monoclinic Pd15NiB8 (Cm)
functional: DFT (r2SCAN)
bulk modulus B0: 184 GPa

Al4B6O15 (R3)
functional: DFT (r2SCAN)
magnetization M: 0.00 μB per atom

triclinic V4Ni2O9 (P-1)
functional: hybrid DFT (HSE06)
remark: the magnetic order is undecided
magnetization M: 0.13 μB per atom

monoclinic Pb16O15Te (Cm)
functional: G0W0 with spin-orbit coupling
calculated bandgap: 2.35 eV

orthorhombic SnZrS3 (Pnma)
functional: r2SCAN+rVV10
magnetization M: 0.00 μB per atom

cubic Nb31TiN32(100) surface (Pm-3m)
functional: DFT (r2SCAN)
surface energy per unit area: 1.11 J m-2

Ag3Sn4Se8 (C2/m), (001) surface
functional: r2SCAN+rVV10
surface energy per unit area: 0.47 J m-2

tetragonal Al2Co2Fe (I4/mmm)
functional: DFT (r2SCAN)
ΔEf: -0.32 eV atom⁻¹